Computed values

Crystal	Case	Theory	Remark	Result
antipolar orthorhombic (Pbca) HfO2 with Nd on 12.5% of the cation sites and compensating vacancies on 3.12% of the O sites	stress-free, one quasi-random Hf28Nd4O62 cell	DFT (r2SCAN)	not checked against measurements	shortest pseudocubic lattice parameter 5.088 angstrom; median of the three pseudocubic lattice parameters 5.151 angstrom; maximum pseudocubic lattice parameter 5.254 angstrom
reaction of adsorbed ZnF with adsorbed H to form adsorbed Zn and adsorbed HF on Ru(0001)	-	optB88-vdW//rev-vdW-DF2	this method puts whole depositions too far uphill	reaction energy E$_{rxn}$, non-interacting separate adsorbates 0.90 eV
fluorinated monoclinic HfO2(-111), with 18.3 F per nm²	reaction Hf* + 4 F* + NH3(g) → Hf vacancy + HfF4(NH3)(g) at a top Hf atom (originally bonded to already come out onto the surface, 6.3 Å from its site, and has 6 F), in a rebuilt form of the surface, 1.31 nm² cell	ωB97M-V//r2SCAN+rVV10	not checked against measurements; the surface has many rebuilt forms, and lower ones may exist; the surface is metastable, as it has a lower form	ΔE$_{overall}$ per atom removed 1.84 eV
polar Pca2₁ HfO$_2$ containing Ca on 3.12% of cation sites together with compensating O-site vacancies on 1.56% of O sites	(111) film with ε$_{xx}$ = ε$_{yy}$ = -2% in the film plane, one Hf$_{31}$CaO$_{63}$ SQS supercell, all polar units switched together via the tetragonal phase	DFT (r2SCAN)	not checked against measurements; the tetragonal structure is no minimum here, so the path may pass by others	activation barrier for ferroelectric switching 57.2 meV per formula unit; energy difference between the reversed and initial states at fixed dopant positions 23.0 meV per formula unit; half the switched polarization along c 51.1 μC/cm2
the gas-phase oxidative addition WCp2 + NH3 → WH(NH2)Cp2	-	r2SCAN-D4//ωB97X-D3(BJ)	the same calculation in ωB97M-V missed its lab check on activation energies; strong spin-orbit coupling is left out	activation enthalpy at 298 K relative to the separated reactants on the triplet surface 121.7 kJ/mol
W adatom on a free-standing 1T-TiS$_2$ monolayer with a nearest-neighbour S divacancy across the layer, one vacancy in the top and one in the bottom face	-	rev-vdW-DF2 on r2SCAN+rVV10 geometries	the same calculation in r2SCAN+rVV10 missed its lab check; the empty opening is metastable	energy at the top of the pass-through barrier, relative to the atom far from the sheet -4.80 eV; transition-state energy for passing through the sheet, relative to an adatom on the pristine sheet 1.32 eV
Co at the Cu/TaN coincidence phase boundary, (111) plane of Cu against the Ta-terminated (0001) plane of WC-type TaN	solute on an Cu site 1.1 Å from the interface, one per 0.66 nm², 4:3 cell match, 30° rotation, TaN strain -0.6% and -0.6%	DFT (r2SCAN)	not checked against measurements; an idealized interface, with no sites tried inside the TaN	segregation energy relative to a substitutional site in bulk Cu (negative = favorable segregation) -0.23 eV
solution-phase reaction CH$_3$COOH + Si(NH$_2$)$_3$(NHSiH$_3$) → Si(NH$_2$)$_3$(OC(O)(CH$_3$)) + SiH$_3$(NH$_2$) (solvent: water)	1 molar in pure water, molecules treated as undissociated, explicit solvent omitted	LC-ωPBE-D3(BJ)/SMD//B3LYP-D4	checked against only a few measurements	Gibbs free energy of reaction at 25 °C -24.1 kJ/mol
amorphous oxide of In and Ga in the atomic ratio 1:2	Ga atom (bonded to 6 O at 1.87 to 2.13 Å), defect-free, melt-quenched sample 2	DFT (r2SCAN)	such values missed their lab check; a learned potential made the glass	⁷¹Ga quadrupole coupling constant (C_Q) -24.8 MHz; EFG tensor asymmetry 0.25
alpha-quartz SiO$_2$	(Al$_{Si}$ + B$_{Si}$) complex, charge -1, spin 1/2, about C1 symmetry, nucleus: O with 1 B at 1.44 Å and 1 Si at 1.59 Å, 2.35 Å from the atom with the most spin	PBEsol on HSE06 geometries	HSE06, which gave the structure, may spread the hole too far	¹⁷O isotropic hyperfine coupling constant -0.99 MHz; electron–nuclear dipolar coupling constant T for ¹⁷O (A∥ = A$_{iso}$ + 2T) -14.1 MHz; quadrupolar coupling constant χ of oxygen-17 -5.49 MHz; Voronoi spin population of the atom 0.086 electrons
a-InGaZnO (In:Ga:Zn = 3:2:1) with one O atom replaced by F	at an O site originally bonded to Ga at 1.88 Å, Zn at 2.15 Å, In at 2.17 Å, Ga at 2.25 Å, Fermi level at the conduction band minimum, against ½F2 and ½O2	HSE06 (relaxed in HSE06)	a learned potential made the glass; not checked against measurements; one site in one model	charged-state formation energy (q = +1) -0.92 eV; charged-state formation energy (q = -1) -0.18 eV
gaseous n-C4H10⁺	doublet, cation of: butane	ωB97X-D3(BJ)	-	length of the shortest C-H bond 1.099 angstrom; maximum C–H bond length 1.117 angstrom; shortest C–C bond distance 1.474 angstrom; largest bonded C–C distance 1.897 angstrom